Computed values

cubic Ba3Ir4In4 in I-43m by r2SCAN meta-GGA → imaginary part of the dielectric constant due to interband transitions at 0.5 eV 45, imaginary part of the dielectric constant due to interband transitions at 0.75 eV 37, imaginary part of the dielectric constant due to interband transitions at 1 eV 13, imaginary part of the dielectric constant due to interband transitions at 1.25 eV 17, imaginary part of the dielectric constant due to interband transitions at 1.5 eV 18, imaginary part of the dielectric constant due to interband transitions at 2 eV 14
monoclinic AgSbTe in C2/m by r2SCAN+rVV10 → intensity reflection coefficient at 450 nm 61 %, intensity reflection coefficient at 550 nm 60 %, intensity reflection coefficient at 633 nm 60 %, intensity reflection coefficient at 650 nm 60 %
triclinic SiH3Te in P-1 by r2SCAN+rVV10 → energy offset between the first and second valence bands 2.05 eV
Ba3TmRu2O9 in P63/mmc by r2SCAN meta-GGA → m_e* 9.50 m₀
Mo3Ni2Pt4 in C2/m by r2SCAN meta-GGA → real part of the dielectric function at 633 nm 3.8, ε″(633 nm) 43
orthorhombic RhZnIn in Cmcm by r2SCAN meta-GGA → Fermi-level density of states 0.45 per eV per atom
monoclinic YMg3Pt in P2_1/m by r2SCAN meta-GGA → electronic density of states N(E_F) with SO coupling 0.50 per eV per atom, binding energy per atom relative to free atoms (SOC included) 3.43 eV per atom
monoclinic Na2ZnAsH in P2_1/m by r2SCAN shifted to the HSE06 gap → refractive index in the long-wavelength limit 2.56, optical dielectric constant 6.53, optical constant n at 589 nm 2.92, birefringence Δn at long wavelengths 0.328, Δn at 589 nm 0.636, direct-transition absorption onset at α = 1 × 10⁴ cm⁻¹ 2.24 eV
hexagonal Hf4TlInC2 in P-6m2 by r2SCAN meta-GGA → volume per atom 18 A^3/atom
rhombohedral Hf3MoAl8 in R3m by r2SCAN meta-GGA → mean imaginary part of the interband dielectric function from 800 to 2500 nm 39
cubic yttrium trifluoride in Pm-3m by r2SCAN meta-GGA → pressure derivative of the band gap 30.8 meV/GPa, theoretical volume deformation potential of the band gap a_V -2.39 eV, inverse volume compressibility 77.6 GPa
CaSb2F12 in P-1 by r2SCAN+rVV10 → number of electrons in occupied 5s states per Sb atom 0.6, occupied Sb 5s band center relative to the valence band maximum -6.65 eV, number of electrons in occupied 5p states per Sb atom 0.8, occupied Sb 5p band center relative to the valence band maximum -3.45 eV, number of electrons in occupied 2p states per F atom 5.6, occupied F 2p band center relative to the valence band maximum -1.41 eV
monoclinic Pd6AuZn in C2/m by r2SCAN meta-GGA → intensity reflection coefficient at 450 nm 57 %, intensity reflection coefficient at 550 nm 63 %, intensity reflection coefficient at 633 nm 66 %, intensity reflection coefficient at 650 nm 67 %
SrPdSn in P21/c by r2SCAN meta-GGA → E_form -0.8 eV per atom
tetragonal TiNbCu2Ge4 in P4mm by r2SCAN meta-GGA → imaginary part of the dielectric constant due to interband transitions at 3 eV 20, imaginary part of the dielectric constant due to interband transitions at 5 eV 13
trigonal CdInAlCl6 in P312 by r2SCAN+rVV10 → energy offset between the first and second valence bands 1.43 eV
monoclinic MnAuBr6 in C2/m by r2SCAN+U+rVV10 → hole mass 5° off [101] 2.1 m₀, effective mass of holes in the b direction 2.9 m₀, hole mass 13° off [10−1] 4.6 m₀
Sr2CeNpN4 in P2/m by r2SCAN meta-GGA → electron effective mass m_n* (density of states) 1.2 m₀, 300 K effective density of conduction-band states N_C 3.2e+19 cm^-3, splitting between the lowest CB and the next like-spin CB 0.00 eV, absolute energy difference between the majority- and minority-spin conduction band edges 0.13 eV, effective mass of a hole (m*_h) 1.4 m₀, hole DOS effective mass 0.89 m₀
monoclinic LiNpCl5 in C2/c by r2SCAN+rVV10 shifted to the HSE06 gap → refractive index in the long-wavelength limit 1.74, optical dielectric constant 3.02, optical constant n at 589 nm 1.78, birefringence Δn at long wavelengths 0.047, Δn at 589 nm 0.048, reciprocal dispersive power 27
trigonal Na2Sn(PO4)2 in P-3 by HSE06 hybrid DFT → theoretical E_g^dir 5.98 eV, theoretical E_gap with SO coupling 5.82 eV, theoretical SOC-corrected minimum direct gap 5.98 eV
tetragonal Sr2InBi4 in I4/mmm by r2SCAN+rVV10 → real part of the dielectric function at 633 nm -12, ε″(633 nm) 12
trigonal Zr3NbAl2C2 in P3m1 by r2SCAN meta-GGA (remark: metallic, and in good metals electrons carry most of the heat) → electronic contribution to the thermal conductivity at 300 K (Wiedemann–Franz law) 19 W/mK, B/G 1.40, longitudinal wave speed c_L 7.06 km/s, speed of sound (transverse waves) 4.27 km/s, mean sound velocity v_m 4.72 km/s, Debye temp. 551 K, κ_min 1.3 W/mK
tetragonal CmMnSbO in P4/nmm by r2SCAN meta-GGA → magnitude of C_Q(Sb) 38.9 MHz, highest NQR transition frequency for Sb 11.6 MHz, EFG tensor eigenvalue V_zz for O -0.34 ×10²¹ V/m², EFG asymmetry parameter η at the O site 0.33, magnitude of C_Q(O) 0.212 MHz, highest NQR transition frequency for O 0.062 MHz
monoclinic BaPtIn in C2/m by r2SCAN meta-GGA → free-carrier plasma energy without interband screening 3.33 eV, minimum principal-axis bare plasma energy ħω_p,min 1.96 eV, energy of the lowest plasmon mode 9.87 eV, −ε′/ε″ (633 nm) 0.31, solar absorptance α_s (opaque) 45 %, T_vis of a 10 nm film 39 %